DFT results

DD-RSH-CAM gives F at an interstitial site in ordered In₀.₂₅Al₀.₇₅As (P4̄3m) (ordered alloy) a distance from the F atom to its nearest neighbour, Al (charge +1) of 1.73 Å and a distance from the F atom to its nearest neighbour, Al (charge -1) of 1.95 Å.